DFT results

With Tersoff (force field), we obtain for ordered Ge0.25Si0.75 (Pmn21) (+3% isotropic strain within the (010) plane) a lowest Γ-point phonon frequency excluding acoustic modes (imaginary reported as negative) of 132.6 cm-1. With MACE-MPA-0+D3(BJ) (machine-learned potential), we obtain for a two-dimensional crystal of tungsten(IV) sulfide a lowest Γ-point phonon frequency excluding acoustic modes (imaginary reported as negative) of 267.6 cm-1. With DFT-PBEsol, we obtain for SnPb3TeSe3 (Cm) a lowest Γ-point phonon frequency excluding acoustic modes (imaginary reported as negative) of 22.73 cm-1. Calculations on lithium aluminium oxide (Cmmm) with DFT-PBE yield a lowest Γ-point phonon frequency excluding acoustic modes (imaginary reported as negative) of 106.7 cm-1. Calculations on sodium metaphosphate (R3m) (using the AgPO3 cell parameters) with rev-vdW-DF2 yield a lowest Γ-point phonon frequency excluding acoustic modes (imaginary reported as negative) of -89.64 cm-1. Calculations on GeSiO4 (Cmmm) (+1.5% biaxial strain in the (001) plane, other dimensions held) with rigid-ion Morse (force field) yield a lowest Γ-point phonon frequency excluding acoustic modes (imaginary reported as negative) of 177.8 cm-1. Calculations on Pb2SnTiO6 (R3m) (-1% isotropic strain within the (0001) plane) with DFT-PBE yield a lowest Γ-point phonon frequency excluding acoustic modes (imaginary reported as negative) of -92.49 cm-1, an orientationally averaged electronic relative permittivity εr,∞ of 6.644, a zero-frequency electronic refractive index (directional average) of 2.578 and a ne − no of -0.032. With GFN1-xTB (tight binding), we obtain for AgCuCl2 (P3m1) (-1.2% isotropic strain within the (0001) plane) a lowest Γ-point phonon frequency excluding acoustic modes (imaginary reported as negative) of 41.04 cm-1. Calculations on ordered LiCl0.8Br0.2 (I4/mmm) (at 4 GPa) with DFT-PBEsol yield a lowest Γ-point phonon frequency excluding acoustic modes (imaginary reported as negative) of 68.76 cm-1. Calculations on InLiO (P4/mmm) (at 2.5 GPa) with DFT (LDA) yield a lowest Γ-point phonon frequency excluding acoustic modes (imaginary reported as negative) of 77.22 cm-1. With Stillinger-Weber (force field), we obtain for Zn7S4Se3 (R3m) (R3m order with 29% unlike pairs) a lowest Γ-point phonon frequency excluding acoustic modes (imaginary reported as negative) of 34.98 cm-1. Calculations on ordered SnSe0.25S0.75 (Pm-3m) with DFT-PBEsol yield a lowest Γ-point phonon frequency excluding acoustic modes (imaginary reported as negative) of -26.77 cm-1. In experiments on unstrained AlN (phase not stated), the refractive index is 2.2 (single crystal, approximate, nearly constant over 400-600 nm). In experiments on unstrained AlN (zinc blende, F-43m), the electronic permittivity is 4.2. Calculations on aluminium nitride (F-43m) (+1.5% strain along [111], no Poisson relaxation) with DFT-PBE yield a lowest Γ-point phonon frequency excluding acoustic modes (imaginary reported as negative) of 620.8 cm-1, an orientationally averaged electronic relative permittivity εr,∞ of 4.617, a zero-frequency electronic refractive index (directional average) of 2.149 and a ne − no of 0.012. Calculations on Zr2Nb3CN4 (Immm) with PET-OMAD-S (machine-learned potential) yield a lowest Γ-point phonon frequency excluding acoustic modes (imaginary reported as negative) of -36.20 cm-1. With DFT (LDA), we obtain for ScPdSn (F-43m) a lowest Γ-point phonon frequency excluding acoustic modes (imaginary reported as negative) of 159.7 cm-1. Calculations on common salt (+2% strain along [001], no Poisson relaxation) with DFT-PBEsol yield a lowest Γ-point phonon frequency excluding acoustic modes (imaginary reported as negative) of 143.2 cm-1. With DFT-PBE, we obtain for sodium ferrate(VI) (Cmcm) (-0.8% isotropic strain within the (001) plane) a lowest Γ-point phonon frequency excluding acoustic modes (imaginary reported as negative) of -27.80 cm-1. Calculations on Ti2AgAl (P4/mmm) with PET-OMat-S (machine-learned potential) yield a lowest Γ-point phonon frequency excluding acoustic modes (imaginary reported as negative) of 109.5 cm-1. Calculations on AgSn (P-6m2) (on the lattice of AgAl) with MACE-MPA-0 (machine-learned potential) yield a lowest Γ-point phonon frequency excluding acoustic modes (imaginary reported as negative) of 98.16 cm-1. With PET-OMat-S (machine-learned potential), we obtain for Ga6AlN3As4 (R3m) a lowest Γ-point phonon frequency excluding acoustic modes (imaginary reported as negative) of 35.81 cm-1. With PET-OMAD-S (machine-learned potential), we obtain for In2AlAs3 (I-4m2) a lowest Γ-point phonon frequency excluding acoustic modes (imaginary reported as negative) of 49.77 cm-1. Calculations on CoNiSi4 (P4/mmm) (-1% strain applied along the [001] axis) with GFN1-xTB (tight binding) yield a lowest Γ-point phonon frequency excluding acoustic modes (imaginary reported as negative) of -47.65 cm-1. Calculations on GePb9 (R3m) with MACE-MPA-0 (machine-learned potential) yield a lowest Γ-point phonon frequency excluding acoustic modes (imaginary reported as negative) of 10.83 cm-1. Calculations on Sr2Mn2ZnPb3 (I4mm) with SevenNet-0 (machine-learned potential) yield a lowest Γ-point phonon frequency excluding acoustic modes (imaginary reported as negative) of 20.91 cm-1. With MACE-MPA-0 (machine-learned potential), we obtain for Ba2LaAu3O6 (P4/mmm) a lowest Γ-point phonon frequency excluding acoustic modes (imaginary reported as negative) of -90.66 cm-1. Calculations on ordered In0.25Ga0.25Al0.5P (P3m1) with DFT-PBEsol yield a lowest Γ-point phonon frequency excluding acoustic modes (imaginary reported as negative) of 52.16 cm-1. Calculations on Co2CCl2 (P-3m1) with DFT (LDA) yield a lowest Γ-point phonon frequency excluding acoustic modes (imaginary reported as negative) of 110.0 cm-1. Calculations on ScCu2GaO4 (P-3m1) (+1.5% isotropic strain within the (0001) plane) with DFT-r2SCAN yield a lowest Γ-point phonon frequency excluding acoustic modes (imaginary reported as negative) of 51.73 cm-1. With PET-MAD-S 1.6 (machine-learned potential), we obtain for HfNbGe4 (F222) a lowest Γ-point phonon frequency excluding acoustic modes (imaginary reported as negative) of 92.58 cm-1. With PET-MAD-S 1.6 (machine-learned potential), we obtain for thallium lead triiodide (Pm-3m) a lowest Γ-point phonon frequency excluding acoustic modes (imaginary reported as negative) of -40.69 cm-1. With optB88-vdW, we obtain for GeSi5 (P3m1) (+2.25% biaxial strain in the (0001) plane) a lowest Γ-point phonon frequency excluding acoustic modes (imaginary reported as negative) of 87.36 cm-1. With SevenNet-0 (machine-learned potential), we obtain for Al2O2Se (I4/mmm) a lowest Γ-point phonon frequency excluding acoustic modes (imaginary reported as negative) of -136.5 cm-1.